Computed values

When Mg1 O6 Sn2 Zn1 (#8) is calculated with MACE-MPA-0 (machine-learned potential), the VRH shear modulus G is 29.06 GPa, the Hill-averaged Young's modulus is 70.97 GPa, the ν (Hill average) is 0.221, the polycrystalline longitudinal elastic wave velocity v<sub>l</sub> is 3.850 km/s, the speed of sound (shear waves, polycrystal) is 2.303 km/s and the Debye temperature from elastic wave velocities is 324.2 K.